compound & space group & functional & remark & electron effective mass [m0] \\
\hline
tetragonal Ba3Lu2S6 & I4/mmm & r2SCAN-L & - & 0.94 \\
Zn5S2Te3 & R3m & r²SCAN & - & 0.16 \\
monoclinic Cu2CdSiSe2Te2 & C2 & DFT-LDA & - & 0.06 \\
cubic NbRuP & F-43m & r²SCAN & - & 0.28 \\
orthorhombic MgSiPBi & I2_12_12_1 & r²SCAN & - & 0.16 \\
monoclinic AgInGa4Te3SSe4 & Cm & mTASK & doubtful & 0.33 \\
orthorhombic Ba2CaF6 & Immm & GGA-PBEsol & - & 0.51 \\
Sb2ZrO5 & Cmc21 & GGA-PBEsol & - & 0.68 \\
monoclinic ordered LiBa0.25Sr0.75P & C2/m & DFT-LDA & doubtful & 0.44 \\
CdAlSbSe & R3m & MN15-L & - & 0.14 \\
Ca3HgF8 & Pm-3m & r²SCAN & - & 0.69 \\
rhombohedral KSc2FeO6 & R-3 & GGA-PBEsol & doubtful & 1.37 \\